Calculated properties

Q: What does r2SCAN give for BaPt2ZnAl (I-4m2)?
A: The principal EFG component Vzz at the Ba site is 3.91 ×10²¹ V/m², the quadrupole asymmetry parameter for barium is 0.00, the magnitude of e²qQ/h at the Ba site is 22.3 MHz, the highest nuclear quadrupole resonance frequency of barium is 11.2 MHz, the principal EFG component Vzz at the Zn site is 2.12 ×10²¹ V/m² and the quadrupole asymmetry parameter for zinc is 0.00.

Q: What does r2SCAN give for ZnSc6Se3S2 (C2/m)?
A: The Zn 3d PDOS per atom integrated over occupied states is 9.9, the barycentre of the filled part of the Zn 3d band referenced to the Fermi energy is -7.45 eV, the Sc 3d PDOS per atom integrated over occupied states is 2.0, the barycentre of the filled part of the Sc 3d band referenced to the Fermi energy is -2.87 eV, the Se 4p PDOS per atom integrated over occupied states is 4.8 and the barycentre of the filled part of the Se 4p band referenced to the Fermi energy is -4.89 eV.

Q: What does r2SCAN give for SnPt4Sc2Si (#38)?
A: The Pt–Si nearest-neighbor distance is 2.49 Å, the Pt–Sn nearest-neighbor distance is 2.63 Å and the Sc–Pt nearest-neighbor distance is 2.87 Å.

Q: What does r2SCAN give for Mg9ZnIn2 (P4/mmm)?
A: The elastic modulus c11 is 71.5 GPa, the elastic modulus c12 is 32.4 GPa, the elastic modulus c13 is 33.1 GPa, the elastic modulus c33 is 68.7 GPa, the elastic modulus c44 is 26.2 GPa and the elastic modulus c66 is 26.7 GPa.

Q: What does r2SCAN give for In4GaSn2 (R-3m)?
A: The ε2^inter(3 eV) is 8.9 and the ε2^inter(5 eV) is 2.2.

Task: estimate the r2SCAN result for AgSeF6 (#149).
Answer: reflectivity at 450 nm 2 %, reflectivity at 550 nm 2 %, reflectivity at 633 nm 6 % and reflectivity at 650 nm 8 %

Task: estimate the r2SCAN result for Ti4Co3Cu (Pmmm).
Answer: plasma frequency ωp 3.95 eV, root mean square (RMS) electron velocity on the Fermi surface 3.86 ×10⁵ m/s, λ × ρ0 13.2 ×10⁻¹⁶ Ω m², minimum plasma frequency 3.74 eV, largest intraband plasma frequency 4.22 eV and product of resistivity and electron mean free path along the most favourable axis 11.0 ×10⁻¹⁶ Ω m²

Task: estimate the r²SCAN+rVV10 shifted to the HSE06 gap result for C26H20MnN10O4S2 (P-1).
Answer: index of refraction at 29° to the a-axis for a wavelength of 589 nm 1.53, index of refraction at 589 nm along a principal axis tilted 20° from b 1.95 and principal refractive index at 589 nm (axis inclined 5° to c) 2.11

Task: estimate the r2SCAN result for Mg12Sc3Y (#123).
Answer: formation enthalpy 0.0 eV/atom

Q: What does r2SCAN give for GaCa6N5 (#193)?
A: The mean atoms-in-molecules (AIM) charge on Ca is 1.42 e, the mean atoms-in-molecules (AIM) charge on Ga is 1.16 e and the mean atoms-in-molecules (AIM) charge on N is -1.94 e.

Q: What does r2SCAN give for V2PuNa3Se6 (#12)?
A: The mean atoms-in-molecules (AIM) charge on Na is 0.85 e, the mean atoms-in-molecules (AIM) charge on Pu is 1.75 e, the mean atoms-in-molecules (AIM) charge on V is 1.36 e and the mean atoms-in-molecules (AIM) charge on Se is -1.17 e.

Q: What does r2SCAN give for Ni12NbTi3 (#123)?
A: The ε2^inter(3 eV) is 24 and the ε2^inter(5 eV) is 7.0.

Task: estimate the r²SCAN+U+rVV10 result for Tl2FeSnCl6 (P-1).
Answer: size of the spin moment per iron atom with spin-orbit interaction included 3.57 μB

Task: estimate the r2SCAN result for Ru3Ta2Sc (#123).
Answer: Sc 3d PDOS at EF (states/eV/Sc atom) 0.13, Ta 5d PDOS at EF (states/eV/Ta atom) 0.49 and Ru 4d PDOS at EF (states/eV/Ru atom) 0.41

Q: What does r2SCAN give for Y3Mg2 (R-3c)?
A: The shortest Mg–Mg distance is 2.82 Å and the Y–Mg nearest-neighbor distance is 3.22 Å.

Q: What does r2SCAN give for InTi6Hf (#38)?
A: The TCW is -190 K.

Q: What does r²SCAN+rVV10 give for RhAg6Br12 (#148)?
A: The magnetic moment per atom is 0.0 μB/atom.

Task: estimate the r2SCAN result for InPt3Sb2 (#63).
Answer: ε1 at 633 nm -9.6 and imaginary part of the relative permittivity at 633 nm 16

Task: estimate the r2SCAN result for Y3Pd7Ga4 (C2/m).
Answer: bulk modulus B 124 GPa

Q: What does r2SCAN give for Al4NiFe2 (#139)?
A: The Fe 3d PDOS at EF (states/eV/Fe atom) is 0.58, the Ni 3d PDOS at EF (states/eV/Ni atom) is 0.30 and the Al 3p PDOS at EF (states/eV/Al atom) is 0.050.

Q: What does r2SCAN give for Y2Cu2Sn (P4/mbm)?
A: The principal EFG component Vzz at the Sn site is 6.38 ×10²¹ V/m² and the quadrupole asymmetry parameter for tin is 0.00.

Task: estimate the HSE06 result for V4HgO10 (#12).
Answer: computed Eg 0.0 eV

Q: What does r2SCAN give for NiAgTe2 (#166)?
A: The ε2^inter(3 eV) is 8.6 and the ε2^inter(5 eV) is 5.9.

Task: estimate the r²SCAN+U result for Np3AgK4O12 (#229).
Answer: volume 15 Å^3/atom

Task: estimate the r2SCAN result for Mn7Ca2P4 (#31).
Answer: plasma frequency ωp 1.22 eV, root mean square (RMS) electron velocity on the Fermi surface 1.10 ×10⁵ m/s, λ × ρ0 41.0 ×10⁻¹⁶ Ω m², minimum plasma frequency 0.87 eV, largest intraband plasma frequency 1.63 eV and product of resistivity and electron mean free path along the most favourable axis 25.9 ×10⁻¹⁶ Ω m²

Task: estimate the r²SCAN+rVV10 result for HgLiRbTe2 (#119).
Answer: electron effective mass m* 0.15 m_e

Q: What does r²SCAN+U give for Ti2MnSbO8 (#65)?
A: The mean atoms-in-molecules (AIM) charge on Mn is 1.91 e, the mean atoms-in-molecules (AIM) charge on Ti is 2.41 e, the mean atoms-in-molecules (AIM) charge on Sb is 3.10 e and the mean atoms-in-molecules (AIM) charge on O is -1.23 e.

Task: estimate the r2SCAN result for NbInEuBaO6 (#216).
Answer: formation energy relative to the convex hull 45 meV per atom, cohesive energy (E_coh) 5.86 eV/atom and D_calc 7.05 g/cm^3

Q: What does r²SCAN+rVV10 give for C8H8N2O2 (#2)?
A: The conduction-band density-of-states effective mass is 3.3 m_e, the effective conduction band density of states (300 K) is 1.5e+20 per cm³, the CB1–CB2 separation is 0.16 eV, the effective mass of holes is 4.5 m_e, the hole density-of-states effective mass is 7.1 m_e and the effective DOS Nv (T = 300 K) is 4.7e+20 per cm³.

Task: estimate the r2SCAN result for LiYS2 (R-3m).
Answer: conduction-band density-of-states effective mass 1.2 m_e, effective conduction band density of states (300 K) 3.5e+19 per cm³, CB1–CB2 separation 2.93 eV, effective mass of holes 0.97 m_e, hole density-of-states effective mass 2.7 m_e and effective DOS Nv (T = 300 K) 1.1e+20 per cm³

Task: estimate the r2SCAN result for PdIrHfSc (#216) (remark: metallic, and in good metals electrons carry most of the heat).
Answer: electronic thermal conductivity κe at 300 K estimated using the Wiedemann-Franz law 31 W/mK, B/G 3.95, speed of sound (longitudinal) 4.30 km/s, shear wave velocity 1.87 km/s, average sound velocity 2.11 km/s, Debye temperature (ΘD) 242 K and minimum lattice thermal conductivity 0.66 W/mK

Q: What does r2SCAN give for Sr4Pt3Si (Pmm2)?
A: The unscreened intraband plasma energy is 3.01 eV, the smallest principal Drude plasma energy ħω_p is 1.33 eV, the energy of the lowest-lying plasmon is 7.43 eV, the fraction of incident sunlight absorbed by an opaque specimen is 54 %, the luminous transmittance T_lum for a 10 nm thin film is 39 % and the width of the hyperbolic region is 0.13 eV.